Simulation summary

MS-B86bl gives monoclinic SrCa₂Cd₃Se₆ (C2) a formation energy from the elements of -1.2 eV atom⁻¹. LDA gives MgHgZn2O4 (Pmm2) (remark: doubtful: the gap is so narrow that the bands may be inverted) an electron effective mass of 0.10 m0. PET-MAD-S 1.6 (machine-learned potential) predicts that monoclinic Cs₂ThSnS₄ (P2/m) has a formation energy from the elements of -1.6 eV atom⁻¹. r2SCAN predicts that MoN2 (P63/mmc) (+1.2% uniaxial strain along [11-20]) has a mean lateral strain ε_lat of -0.262 %. MACE-MPA-0 (machine-learned potential) gives trigonal CsSbTeO₆ (P312) an elastic constant C44 of 8.78 GPa, a Hill-averaged Poisson ratio of 0.297, a longitudinal sound speed in the polycrystalline material of 3.946 km/s, a polycrystalline transverse sound velocity of 2.121 km/s and a ΘD (elastic) of 264.2 K. PBEsol gives Ra2YMoO6 (Fm-3m) (remark: without LO-TO splitting) a highest Γ-point phonon frequency of 750 cm^-1. HSE06 gives trigonal Sn₄Si₃C (P3m1) a bulk modulus of 72 GPa. OFR2 gives hexagonal NbIr₃ (P6₃/mmc) (remark: doubtful: it includes the strain energy of another functional's geometry) a formation energy from the elements of -0.7 eV atom⁻¹.